First-principles data

| crystal | space group | system | theory | remark | result |
|---|---|---|---|---|---|
| Ba₂CaNbO₆ | C2/m | ε = -4.5% along [100], all other strain components zero | MS-PBEl | - | density of electronic states g(E) within roughly 0.2 eV on either side of the Fermi level 0.921 states/eV per atom |
| La₂Ag₃Zn | Cm | - | AM05 | - | density of electronic states g(E) within roughly 0.2 eV on either side of the Fermi level 0.813 states/eV per atom |
| Pd₂AuZn₃ | P4/mmm | 2.5 GPa | HISS | - | density of electronic states g(E) within roughly 0.2 eV on either side of the Fermi level 0.196 states/eV per atom |
| CoNi₃Fe₂ | P2/m | - | HISS | doubtful: it relaxed to a cell whose proportions differ from the given one's by over 8% | density of electronic states g(E) within roughly 0.2 eV on either side of the Fermi level 0.229 states/eV per atom; spin polarisation of the electronic states near the Fermi level -17.83 %; maximum spin magnetic moment on a single atom 3.511 μB |
| TaNi3 | Pm-3m | - | DFT-HSE06 | - | density of electronic states g(E) within roughly 0.2 eV on either side of the Fermi level 1.524 states/eV per atom; average band velocity magnitude at EF 1.847 10⁵ m/s |
| ZrNb₃ | Fm3̄m | - | DFT-r2SCAN | - | density of electronic states g(E) within roughly 0.2 eV on either side of the Fermi level 1.597 states/eV per atom; average band velocity magnitude at EF 4.607 10⁵ m/s; directionally averaged bare plasma frequency 7.716 eV; orientationally averaged ρλ figure of merit 4.511 10⁻¹⁶ Ω m² |
| BaSrZn₄ | Imm2 | - | HISS | - | density of electronic states g(E) within roughly 0.2 eV on either side of the Fermi level 0.469 states/eV per atom |
| Hf₃TiPb₂ | Fmm2 | - | DFT-PBEsol | - | density of electronic states g(E) within roughly 0.2 eV on either side of the Fermi level 0.460 states/eV per atom |
| ZrInSi₂ | P4/mmm | - | DFT-r2SCAN | - | density of electronic states g(E) within roughly 0.2 eV on either side of the Fermi level 0.553 states/eV per atom; directionally averaged bare plasma frequency 7.146 eV; in-plane Drude plasma frequency 7.119 eV; Drude plasma frequency for light polarized along c 7.199 eV; orientationally averaged ρλ figure of merit 8.252 10⁻¹⁶ Ω m²; basal-plane resistivity scaling figure of merit (ρ0λ) 8.138 10⁻¹⁶ Ω m² |
| Zr3SSe3Te2 | P3m1 | - | rVV10 | - | density of electronic states g(E) within roughly 0.2 eV on either side of the Fermi level 0.256 states/eV per atom |
| Sc₆Ga₂O | Fm3̄m | at the lattice parameters of Sc₆Al₂O | DFT-HSE06 | - | density of electronic states g(E) within roughly 0.2 eV on either side of the Fermi level 0.840 states/eV per atom |
| Au₂InPdSb₂ | R3m | - | DFT-r2SCAN | - | density of electronic states g(E) within roughly 0.2 eV on either side of the Fermi level 0.471 states/eV per atom |
| β-molybdenum monoboride | Cmcm | +1.6% (001) biaxial strain, out-of-plane dimension fixed | DFT-PBEsol | - | density of electronic states g(E) within roughly 0.2 eV on either side of the Fermi level 0.483 states/eV per atom; average band velocity magnitude at EF 5.603 10⁵ m/s; energy relative to the unstrained structure 12.01 meV per atom; avg. in-plane stress (+ = tension) 11.30 GPa |
| LaYGa₂ | Amm2 | - | DFT-PBEsol | - | density of electronic states g(E) within roughly 0.2 eV on either side of the Fermi level 0.807 states/eV per atom; average band velocity magnitude at EF 2.381 10⁵ m/s; Hill-averaged shear modulus GH 30.52 GPa; Hill Young's modulus EH 78.18 GPa; directionally averaged bare plasma frequency 2.461 eV; orientationally averaged ρλ figure of merit 25.20 10⁻¹⁶ Ω m² |
| NaZr₂BiTe₂ | R3̄m | - | rMS-RPBEl | - | density of electronic states g(E) within roughly 0.2 eV on either side of the Fermi level 0.382 states/eV per atom |
| TaW₃ | Immm | - | DFT (LDA) | - | density of electronic states g(E) within roughly 0.2 eV on either side of the Fermi level 0.368 states/eV per atom; average band velocity magnitude at EF 8.121 10⁵ m/s |
| Nb₂Ta | C2/m | uniaxially strained by +1% along [100] | DFT-PBEsol | doubtful: it relaxed to a cell whose proportions differ from the given one's by over 8% | density of electronic states g(E) within roughly 0.2 eV on either side of the Fermi level 1.420 states/eV per atom; average band velocity magnitude at EF 4.689 10⁵ m/s; energy relative to the unstrained structure 0.773 meV per atom; uniaxial stress σ (positive in tension) 1.241 GPa |
| Mn2B2Si | Cmmm | - | SCAN+rVV10 | doubtful: the cell isn't fully relaxed | density of electronic states g(E) within roughly 0.2 eV on either side of the Fermi level 0.289 states/eV per atom |
| Ag₂NiO₂ | R3̄m | - | rev-vdW-DF2 | - | density of electronic states g(E) within roughly 0.2 eV on either side of the Fermi level 0.532 states/eV per atom; spin polarisation of the electronic states near the Fermi level 51.76 %; maximum spin magnetic moment on a single atom 0.421 μB |
| Ta₂NbSi₂ | P4/mbm | - | DFT (LDA) | - | density of electronic states g(E) within roughly 0.2 eV on either side of the Fermi level 0.607 states/eV per atom |
| NbBSe | R3̄m | uniaxially strained by -0.75% along [11̄00] | r2SCAN+D3(BJ) | - | density of electronic states g(E) within roughly 0.2 eV on either side of the Fermi level 0.211 states/eV per atom; energy relative to the unstrained structure 0.717 meV per atom; uniaxial stress σ (positive in tension) -2.095 GPa |
| MgZr | P4/nmm | - | LAK | doubtful: it relaxed to a cell whose proportions differ from the given one's by over 8% | density of electronic states g(E) within roughly 0.2 eV on either side of the Fermi level 0.751 states/eV per atom; average band velocity magnitude at EF 3.538 10⁵ m/s |
| PtNi₂Ga | P4/mmm | - | optB88-vdW | - | density of electronic states g(E) within roughly 0.2 eV on either side of the Fermi level 0.909 states/eV per atom; average band velocity magnitude at EF 2.493 10⁵ m/s; spin polarisation of the electronic states near the Fermi level -35.39 %; maximum spin magnetic moment on a single atom 0.314 μB |
| WVTiC3 | P-6 | - | DFT-HSE06 | - | density of electronic states g(E) within roughly 0.2 eV on either side of the Fermi level 0.185 states/eV per atom; spin polarisation of the electronic states near the Fermi level 12.10 %; Hill-averaged shear modulus GH 180.2 GPa; Hill Young's modulus EH 447.4 GPa; second-order elastic constant C11 531.3 GPa; second-order elastic constant C12 135.6 GPa |